With MACE-MPA-0 (machine-learned potential), we obtain for K5RbAu2Br4 (space group C2) a bulk modulus B0 of 14 GPa.